Calculated properties

ωB97X-D3(BJ) predicts that gaseous SiF3(NHtBu) (name: (tert-butylamino)trifluorosilane) has a silicon–fluorine distance (centre to ligand) of 1.585 angstrom, a Si–N separation of 1.672 angstrom, a smallest F–Si–F bond angle of 104 degrees, a largest F–Si–F bond angle of 108 degrees, a minimum F-Si-N angle of 108 degrees and a largest F–Si–N bond angle of 115 degrees.